Computed values

Calculations on the (100) surface plane of Co2Si2TaTi (space group Pmn21) (3.6 Å thick film) with PBE yield a DOS near EF (about ±0.2 eV) of 0.953 states/eV per atom.